Simulation summary

Crystal, Symmetry, System, Functional, Remark, Result
a single Ni adatom on one layer of pseudomorphic Ni on Cu(100), -, -, GGA-PBEsol, the added element's arrangement is assumed, "shortest distance to an Ni atom at the most stable adsorption site 2.27 Å; height h at the preferred adsorption site, above the top atom of the clean surface 1.28 Å; q_Bader at the most stable adsorption site -0.01 e; adatom local spin magnetic moment, magnitude, by Hirshfeld analysis at the energetically most favourable site 0.88 μ_B"
amorphous InGaZnO4 (a-InGaZnO4), -, "O atom (bonded to 1 In, 1 Ga and 1 Zn; 3.51 Å from the defect) at an O vacancy holding one H (charge -1; as H on metal; the missing O was bonded to 3 In; nearest metals In at 1.9 Å, In at 2.0 Å, In at 2.2 Å, Zn at 3.0 Å and In at 3.1 Å)", LAK on r²SCAN geometries, "such values missed their lab check; a learned potential made the glass; it may ionize in a larger cell; metals trap two of the electrons, and in HSE06 such forms are almost never as stable as charge +1", ¹⁷O quadrupolar coupling constant C_Q 4.17 MHz
gas-phase dissociation Ni(OMe)2 → Ni(OMe) + OCH3, -, -, PBE0-D3(BJ)//ωB97X-D3(BJ), not checked against measurements, BDE(0 K) 3.60 eV
non-polar orthorhombic HfO2 (space group Pbcn) doped with 6.25 cat.% Al and charge-balanced by oxygen vacancies on 1.56% of oxygen sites, -, "film constrained in plane to the (001) net of the polar phase, biaxially strained by 0%, own lowest-energy orientation, alloy modeled by one Hf30Al2O63 SQS", HSE06 on r²SCAN+rVV10 geometries, not checked against measurements, ΔE vs. polar Pca21 film 8.1 meV per formula unit
"amorphous Si3N4, surface groups: 4.3 NH2/nm² + 4.3 NH/nm²", -, "reaction N-H* + Mo(NMe2)4 → N-Mo(NMe2)3* + HNMe2 (Mo(NMe2)4 = tetrakis(dimethylamido)molybdenum), 1.16 nm² surface unit cell, gas-phase pressure of 10 Pa", transition-state theory on HSE06-D3(BJ)//r²SCAN+rVV10, r2SCAN+rVV10 missed its lab check on sticking probabilities; its edge-sharing tetrahedra may be unusually reactive; one patch of a glass that a learned potential made; the adsorbed and transition states count from slightly different forms of the surface; the slab has a lower form, "activation energy of the reaction from the adsorbed state, from the local Arrhenius slope at 250 °C 0.71 eV; log10 of the rate constant from the adsorbed state in s⁻¹ at 250 °C 5.1"
bixbyite In2O3, #206, "vacant In site, 6-coordinate In site, mean In–O bond length 2.19 Å, spin-only moments 1 μB (charge 0) and 0 μB (charge -1)", HSE, "one charge is never the lowest (negative U); a lower electronic state was found; the host also self-traps holes; such barriers missed their lab check, and real ones can be far lower", "Marcus hole-capture barrier, q = -1 0.08 eV"
zinc blende GeSi, -, "substitutional La impurity at the Ge site, ordered supercell, defect charge -1, La displaced from the lattice site, akin to a vacancy–interstitial complex, defect density 1e20 cm^-3, excluding scattering by free carriers", PBEsol (partly with r²SCAN force constants) + T-matrix and Boltzmann transport, "the same calculation in r2SCAN missed its lab check on dopants that give free carriers; from a small supercell, whose images affect the defect strongly; the real, disordered material conducts heat much less well; rough, as an atom is too loosely held to be harmonic", mean phonon-defect scattering rate τ⁻¹ at 0.5 THz from the mass perturbation VM alone 0.010 ns⁻¹; mean phonon-defect scattering rate τ⁻¹ at 1 THz from the mass perturbation VM alone 0.21 ns⁻¹; mean phonon-defect scattering rate τ⁻¹ at 1.5 THz from the mass perturbation VM alone 1.8 ns⁻¹; mean phonon-defect scattering rate τ⁻¹ at 2 THz from the mass perturbation VM alone 22 ns⁻¹; mean phonon-defect scattering rate τ⁻¹ at 3 THz from the mass perturbation VM alone 27 ns⁻¹; mean phonon-defect scattering rate τ⁻¹ at 4 THz from the mass perturbation VM alone 22 ns⁻¹
clean Si(001)-(2×1), -, "reaction AsH2C(CH3)3(g) → AsHC(CH3)3* + H* (dissociative adsorption) at neighbouring atoms of two dimers in one row (bare Si and bare Si), 2.36 nm² surface cell", transition-state theory on r²SCAN+rVV10, this method missed its lab check on barriers; the path was followed in a higher electronic state, log10(k/s⁻¹) from the adsorbed state at 400 °C 11.0; log10(k/s⁻¹) from the adsorbed state at 600 °C 11.5; log10(k/s⁻¹) from the adsorbed state at 800 °C 11.7; log10(k/s⁻¹) from the adsorbed state at 1000 °C 11.9
polar orthorhombic (Pca21) HfO2 with Nd on 18.8% of the cation sites and compensating vacancies on 4.69% of the O sites, -, "stress-free, one quasi-random Hf26Nd6O61 cell, single domain, axis 1 the long one and 3 along the polarization as counted from fluorite", GGA-PBEsol, not checked against measurements; the polar phase is strongly distorted, piezoelectric coefficient e33 -0.76 C/m²; piezoelectric coefficient e31 -0.79 C/m²; piezoelectric coefficient e32 -0.58 C/m²; piezoelectric coefficient e15 0.12 C/m²; piezoelectric coefficient e24 0.45 C/m²
gas-phase reaction PtMe2(cod) + NH3 → PtMe(NH2)(cod) + CH4, -, "cod: 1,5-cyclooctadiene", transition-state theory on ωB97M(2)//PBE0-D3(BJ), not checked against measurements; the barrier from the reactants' complex may be much higher, "log10(k′/s⁻¹), with k′ the pseudo-first-order rate constant at 100 Pa co-reactant and 200 °C -15.4; log10(k′/s⁻¹), with k′ the pseudo-first-order rate constant at 100 Pa co-reactant and 300 °C -12.3; log10(k′/s⁻¹), with k′ the pseudo-first-order rate constant at 100 Pa co-reactant and 400 °C -10.1"
RbBi2, #227, r2SCAN-relaxed structure, r²SCAN, "without dispersion, so weakly bound layers or chains may lie too far apart", Sharvin conductance per unit area through the (001) plane 0.504 ×10¹⁵ S/m²; Sharvin conductance per unit area through the (110) plane 0.513 ×10¹⁵ S/m²; Sharvin conductance per unit area through the (111) plane 0.458 ×10¹⁵ S/m²
Ti at the Σ3 (111)[1-10] symmetric tilt grain boundary in fcc Rh, -, "substituting for Rh on the boundary plane, one solute atom per 0.75 nm²", r²SCAN, this method missed its lab check, E_seg relative to a substitutional site in bulk Rh (negative if bound) -0.03 eV
amorphous In-Ga-Zn oxide (In:Ga:Zn = 1:1:2), -, metal with a share of the trapped electrons at an O vacancy holding one H (charge -1; with two electrons trapped on metals), LAK on r²SCAN geometries, "such values missed their lab check, which had only other elements; a learned potential made the glass; most sites may ionize in a larger cell; most sites include a lasting rearrangement of the glass; most sites are probably less stable than at charge +1", "mean absolute nuclear quadrupole coupling constant C_Q of indium-115 across 14 sites where that atom is indium 292 MHz; lowest absolute value of C_Q(¹¹⁵In) across 14 sites occupied by indium 142 MHz; max. absolute ¹¹⁵In QCC (C_Q, 14 In sites) 472 MHz; spread (1 s.d.) in the absolute value of the nuclear quadrupole coupling constant C_Q of ¹¹⁵In among 14 sites where the atom is indium 105 MHz; mean absolute ¹¹⁵In NQCC (C_Q) for the 3 sites with 3 O in the first coordination shell 355 MHz; mean absolute ¹¹⁵In NQCC (C_Q) for the 9 sites with 4 O in the first coordination shell 304 MHz"
gas-phase ion-pair formation e⁻ + C5F12 → n-C3F7⁻ + C2F5⁺ + e⁻, -, parent molecule: perfluoropentane, B2GP-PLYP-D3(BJ)//ωB97X-D3(BJ), not checked against measurements, thermodynamic threshold energy at 0 K 10.91 eV
a-SiO2 with a surface OH coverage of 4.1 per nm², -, "reaction O-H* + HfCp(OMe)3 → O-Hf(C5H5)(OMe)2* + MeOH (HfCp(OMe)3 = (cyclopentadienyl)trimethoxohafnium) at a full inhibitor layer of bis(dimethylamino)dimethylsilane (bound by SiMe2(NMe2)2 + H* → SiC4H12N* + C2H7N; 2.1 per nm²), 1.45 nm² supercell", ωB97M-V//r²SCAN+rVV10, not checked against measurements; one patch of a glass that a learned potential made; the slab has a lower form, "ETS − E(separated reactants) -0.30 eV; activation barrier from the adsorbed state 0.63 eV; ΔETS, inhibited minus uninhibited surface, each at its best site 0.78 eV; reaction energy with the products still adsorbed, referenced to the separated reactants -0.93 eV; E(separated products) − E(separated reactants) -0.43 eV"
Σ33(118) symmetric tilt grain boundary with a [1-10] tilt axis in BCC Nb, -, -, RPBE, the same calculation in r2SCAN missed its lab check, GBE (grain boundary energy) 0.937 J m-2